| Compound | Symmetry | Theory | Result |
|---|---|---|---|
| FeGeIrO6 | No. 163 | r2SCAN+U | size of the spin moment per iron atom with spin-orbit interaction included 4.02 μB; size of the spin moment per iridium atom with spin-orbit interaction included 0.62 μB; total spin moment (SOC included) 3.22 μB per formula unit |
| HfNi9Ga2 | No. 123 | DFT-r2SCAN | partial DOS of Hf 5d states at EF per eV and Hf atom 0.16; partial DOS of Ni 3d states at EF per eV and Ni atom 0.70; partial DOS of Ga 4s states at EF per eV and Ga atom 0.029; partial DOS of Ga 4p states at EF per eV and Ga atom 0.10 |
| NaSr2ReO6 | No. 14 | DFT-HSE06 | theoretical smallest direct gap 3.71 eV; theoretical E_gap with SO coupling 3.54 eV; theoretical minimum direct band gap with spin-orbit coupling 3.62 eV |
| Hf3CuZn12 | No. 123 | DFT-r2SCAN | formation energy per atom -0.2 eV atom⁻¹ |